VAg2 [P6/mmm] was studied in SevenNet-0 (machine-learned potential) (remark: not the ground state), where its polycrystalline shear modulus in the Voigt-Reuss-Hill approximation equals 36.55 GPa, its isotropic Young's modulus in the Voigt–Reuss–Hill (VRH) scheme equals 99.79 GPa, its c$_{11}$ equals 198.4 GPa, its c$_{12}$ equals 114.9 GPa, its c$_{13}$ equals 44.24 GPa and its c$_{33}$ equals 309.8 GPa. Within HSE06 hybrid DFT, NbRuN$_{2}$ (niobium ruthenium nitride) [Pmc2$_{1}$, orthorhombic] (remark: doubtful: it includes the strain energy of another functional's geometry) is found to have a formation energy from the elements of -0.4 eV atom⁻¹. the W-Ru compound W$_{2}$Ru [Cmmm, orthorhombic] was studied in HSE06 hybrid DFT, where its density of electronic states g(E) within roughly 0.2 eV on either side of the Fermi level equals 0.541 states/eV per atom. Within TASK, CoNi3Cu2 [P3m1] is found to have a density of electronic states g(E) within roughly 0.2 eV on either side of the Fermi level of 0.861 states/eV per atom, a spin polarization near the Fermi level of -68.94 % and a largest local spin magnetic moment μ$_{spin}$ of 1.966 μB. CdHgZn$_{5}$O$_{7}$ (cadmium mercury zinc oxide) [R3m, rhombohedral] was studied in CAM-B3LYP, where its volume equals 13 A^3/atom. Within HSE06 hybrid DFT, HfTiMoCu [Imm2] is found to have a calculated bandgap of 0.0 eV. Sr$_{2}$CdSb$_{2}$ (strontium cadmium antimonide) [Cmc2$_{1}$, orthorhombic] was studied in r2SCAN meta-GGA, where its volume equals 34 A^3/atom. In4Te2SeS [R3m] was studied in N12, where its electron effective mass m* equals 0.09 m_0.